Fm-3m HfN(100) on F-43m GaSb(110) by r2SCAN+rVV10 → closest atomic contact across the interface 2.86 Å, interface dipole potential step ΔV -2.53 eV
Ag(001)/Mo₂N(100) stack by r2SCAN+rVV10 → work of interfacial separation per unit area 2.29 J/m², W_adh (upper limit 2 × metal surface energy) 2.29 J/m², contact angle 40.1 deg, interfacial distance 2.29 Å